Computed values

r²SCAN predicts that ZrMnSi (Pnma) has a net moment of 0.7 μB per atom.
r2SCAN+rVV10 gives Pt3Pb2Se2 (R-3m) an energy of formation of -0.3 eV per atom.
r2SCAN+U gives Fe3O2(BO3) (Pbam) a shear modulus of 62.5 GPa and a Young's modulus of 167 GPa.
diffusion Monte Carlo on cohesion (with LDA's fixed nodes) predicts that orthorhombic BaSi2 (Pnma) has a cohesive energy by diffusion Monte Carlo of 4.07 eV per atom.
r²SCAN predicts that the CaTi2N3 (101) surface (Immm) has a surface energy of 1.7 J/m².
r2SCAN+rVV10 gives Zn2TeSe (R3m) a mass that the first step takes up as O2 of 4.7 %.
HSE gives BaMo4Sb2O16 (C2/c) a theoretical least direct gap of 3.52 eV.
r2SCAN+rVV10 predicts that In2GeSe (I-42d) has a density of 5.42 g/cm³, an energy above competing phases of 15 meV/atom and a cohesive energy of 3.33 eV/atom.